First-principles data

Compound & Space group & Case & Method & Remark & Net moment [μB/atom] & experiment \\
\hline
Fe$_3$Cu & Pmm2 & - & PBEsol & - & 1.68 & - \\
CrCo$_4$Ga$_3$ & P4/mmm & - & HISS & - & 0.94 & CoCr0.25Ga0.75 (alloy): saturation moment per atom = 0.35 μB (0 K, quenched, bulk magnetic measurements) \\
Li$_2$CrBr$_4$ & C2/m & - & r2SCAN & - & 0.00 & - \\
CoPd5 & Cmmm & spins parallel & LDA & - & 0.62 & - \\
Mn$_3$N & P6$_3$22 & +1.6% (10-10) biaxial strain & LDA & - & 1.87 & - \\
LaNiO$_6$Br & P312 & - & PBEsol+SOC & not the ground state & 0.22 & - \\
Mn$_3$FePd$_4$ & P2/m & +1% (001) biaxial strain & PBEsol & - & 2.03 & - \\
Nb$_8$Co$_4$SnSb$_3$ & Cm & same cell size and shape as Hf$_8$Co$_4$SnSb$_3$ & HSE06 & - & 0.52 & - \\
MgCo$_2$O$_3$ & Cmmm & - & r2SCAN & - & 0.80 & - \\
La$_2$Ru$_3$CoZn$_4$ & P-4m2 & - & optB88-vdW & doubtful & 0.10 & - \\
RuCo2Pt4Ni & P2/m & - & vdW-DF2 & - & 0.67 & - \\
Pb$_2$MnGa$_2$O$_6$ & R-3m & at a pressure of 5 GPa & SCAN & - & 0.42 & - \\
Pt2PdNi4 & C2/m & spins ferromagnetic & PBEsol & - & 0.53 & - \\
MnFeCo$_3$Ni$_3$ & P4mm & (001) biaxial strain, ε$_∥$ = +3.6%, ε$_⊥$ = 0 & LDA & - & 1.38 & - \\
MnAlGe & Pmmn & 90° spin-spiral state & HISS & - & 0.00 & MnAlGe (Cu2Sb type, P4/nmm): saturation moment per atom = 0.567 μB \\
V$_2$Ti$_2$O$_7$ & Fd-3m & same cell size and shape as Al$_2$Ti$_2$O$_7$ & N12 & - & 0.35 & - \\
Co$_7$Ni$_2$Cu & P3m1 & -2.4% [0001] uniaxial strain & PBEsol & - & 1.21 & - \\
FePd$_4$In$_5$ & P4/mmm & - & PBEsol+SOC & - & 0.18 & - \\
murdochite-type Mg$_6$MnO$_8$ & - & +1% [001] uniaxial strain & r2SCAN & - & 0.20 & - \\
Sc$_4$TiSe$_3$ & Cmmm & - & LDA & not the ground state & 0.38 & - \\
Sr$_2$NiPd & P6$_3$/mmc & - & PBEsol & - & 0.05 & - \\
ZnFe$_2$Se$_4$ & C2/m & - & r2SCAN & doubtful: the cell isn't fully relaxed & 1.10 & - \\
PtNi$_3$O$_6$ & R3 & - & r2SCAN & not the ground state & 0.40 & - \\
VTe & Cmcm & -1% biaxial strain in the (001) plane & HSE06 & - & 0.00 & - \\